[PBE0-D3(BJ)//ωB97X-D3(BJ)] the reactant complex of the gas-phase protolysis ZrF4 + CH3OH → Zr(CH3O)F3 + HF, singlet (remark: not checked against measurements): enthalpy change from the free reactants at 298 K = -74.6 kJ mol⁻¹